Computed values

When the Sc-Ca pair ($\mathrm{Sc_{Ga}}$–$\mathrm{Ca_{Ga}}$) in GaN (charge 0, spin 1/2, about C1 symmetry, nucleus: Ga with 4 N at 1.92 to 1.99 Å, 1.99 Å from the atom with the most spin) is calculated with DD-PBE0 on HSE06 geometries (remark: the isotropic part lacks core polarization), the isotropic ⁶⁹Ga hyperfine coupling a is -78.3 MHz and the axial ⁶⁹Ga hyperfine coupling b (A∥ = a + 2b) is -2.00 MHz.